Computed values

When Sc4Pd3PtSb4 (P-43m, no. 215) is calculated with MACE-MPA-0 (machine-learned potential), the bulk modulus B is 100 GPa.
When Fe2Pt8Co5Ni (I-42m) is calculated with EAM (force field), the bulk modulus B is 221 GPa.
We ran MACE-MPA-0 (machine-learned potential) on SnSiGeO6 (P1, no. 1) and found that its bulk modulus B is 30 GPa.
When NbCoPb (F-43m, no. 216) is calculated with DFT (PBEsol), the bulk modulus B is 161 GPa.
When HfZrVRe3 (P63mc) is calculated with SevenNet-l3i5 (machine-learned potential), the bulk modulus B is 233 GPa.
When ordered InSe0.5S0.5 (P-3m1, no. 164) is calculated with r²SCAN+D4, the bulk modulus B is 27 GPa.
We ran MACE-MPA-0 (machine-learned potential) on SnPt3S3Se3Te2 (Pm, no. 6) (remark: doubtful: it relaxed to a cell whose proportions differ from the given one's by over 8%) and found that its bulk modulus B is 28 GPa.
We ran PET-OMAD-S+D3(BJ) (machine-learned potential) on Al2Ga6Te3Se3S2 (Pm, no. 6) and found that its bulk modulus B is 37 GPa.
When ordered Zr0.25Ti0.75Re2 (P3m1, no. 156) is calculated with PET-OMat-S (machine-learned potential), the bulk modulus B is 256 GPa.
When ordered Sn0.5Si0.5O2 (C2221, no. 20) is calculated with SevenNet-l3i5 (machine-learned potential), the bulk modulus B is 8 GPa.
We ran PET-OMat-S (machine-learned potential) on TaAl12 (Im-3, no. 204) and found that its bulk modulus B is 83 GPa.
When S (Pm-3m) is calculated with PBEsol+D3(BJ), the bulk modulus B is 102 GPa. Measurements on S (orthorhombic, Fddd) find a bulk modulus of 7.7 GPa.
When HfTiN2O (Cc, no. 9) is calculated with SevenNet-l3i5 (machine-learned potential), the bulk modulus B is 207 GPa.
We ran MACE-MPA-0 (machine-learned potential) on In2Ga2AsSb3 (Amm2, no. 38) and found that its bulk modulus B is 45 GPa.
We ran MACE-MPA-0 (machine-learned potential) on Li2TaNbO6 (R3, no. 146) and found that its bulk modulus B is 77 GPa.
We ran PET-OMat-S+D3(BJ) (machine-learned potential) on WMoSe3Te (Pmn21, no. 31) and found that its bulk modulus B is 57 GPa.